Compound; Symmetry; Method; Remark; Electron effective mass [m_e]
HgAl4As4S; R3m; r2SCAN meta-GGA; -; 0.16
copper cadmium iodide Cu2CdI4; I-42m; DFT (PBEsol); -; 0.20
calcium titanium sulfide CaTi2S5; C2; HSE06 hybrid DFT; -; 1.19
Ba6SnS8; Fm-3m; DFT (PBEsol); -; 0.41
ZnPSeS2; C2/m; LMBJ; -; 0.36
Ga3AlSbAs3; Pmm2; r2SCAN meta-GGA; -; 0.06
hafnium platinum selenide Hf2PtSe6; R-3; DFT-LDA; -; 0.51
Cs3KH4; Cmmm; OFR2; -; 0.50
cesium potassium osmium oxide CsKOsO4; I-4; r2SCAN meta-GGA; -; 3.61
Mg3ZnSeTe3; Cm; DFT (PBEsol); -; 0.15
tin indium bismuth selenide SnInBiSe; P3m1; TASK; -; 0.30
CsCaCO3F; P-6m2; SCAN+rVV10; -; 0.52
Ca4AsSbO; I4mm; r2SCAN meta-GGA; -; 0.27
K2NaH2F; Cm; DFT (PBEsol); -; 0.60
ordered Ga0.2Al0.8Sb; I-4; r²SCAN+D3(BJ); doubtful; 0.29
MgGeN2; I-42d; WC; -; 0.22
SbSeS; Cm; rev-vdW-DF2; -; 0.21
barium strontium aluminum oxide BaSrAl4O8; P1; r2SCAN meta-GGA; -; 0.44
cobalt niobium vanadium oxide CoNbVO6; P1; HSE06 hybrid DFT; doubtful; 4.02
lithium chromium indium oxide Li2CrInO4; C2/m; DFT (PBEsol); -; 0.54
lead zinc mercury sulfide PbZnHg2S4; I-42m; DFT (PBEsol); -; 0.34
Ba2ScO3Cl; P4/nmm; DFT (PBEsol); -; 0.57
Ba2AsTaO6; Fm-3m; DFT (PBEsol); -; 0.67
Zr3Pd4Bi2As2; I-42m; r²SCAN+SOC; -; 0.27
barium strontium tungsten oxide Ba2SrW2O9; R-3m; r²SCAN+D3(BJ); -; 0.97
titanium iridium phosphide TiIrP; F-43m; WC; -; 0.55
AgAlSeS; I2_12_12_1; rMS-RPBEl; -; 0.20
HgZn3S3Se; R3m; r²SCAN+D3(BJ); -; 0.14
ordered Sr0.5Ca0.5O2; C2; PBEsol+D3(BJ); -; 1.13
magnesium cobalt manganese oxide Mg3CoMn6O16; P3m1; DFT (PBEsol); not the ground state; 2.19
cesium sodium telluride CsNaTe; P-6m2; AM05; -; 0.24
Mg2Cd5STe6; R3m; DFT (PBEsol); -; 0.09